Calculated properties

According to r2SCAN, SnCaSr in #189 has a net spin moment of 0.00 μB per atom.
At the r2SCAN level, KSr3NbO6 in R-3c shows a net spin moment of 0.00 μB per atom.
At the r2SCAN level, BaNiCuP4 in I-4m2 shows a net spin moment of 0.00 μB per atom.
According to r2SCAN, Cu2B2O5 in #2 has a net spin moment of 0.00 μB per atom.
According to r2SCAN, Cu3EuPb2Sr2O8 in #123 has a net spin moment of 0.00 μB per atom.
At the PBE level, YNaO2 in #194 shows a net spin moment of 0.00 μB per atom.
According to r2SCAN, BeTaSi in #194 has a net spin moment of 0.00 μB per atom.
At the r2SCAN level, EuRhAs in I41md shows a net spin moment of 0.00 μB per atom.